Simulation summary

Formula; System; Theory; Remark; Vertical charge transition level above the VBM of amorphous In2O3 (charge -2 → -1) [eV]; Reorganization energy in the final charge state, q = -2 → -1 [eV]; 1D configuration coordinate offset ΔQ, charge states -1/-2 [amu^½ Å]
interstitial O near the interface of amorphous HfO2 on amorphous In2O3; 0.0 Å into the amorphous HfO2 from interface 1, bonded to 1 Hf + 2 O at charge +2, bonded to 2 Hf + 1 In at charge -2; HSE06; "one site in one model; a metastable level; not converged with the cell's size; this method missed its lab check; includes rebonding"; 0.23; 1.15; 9.8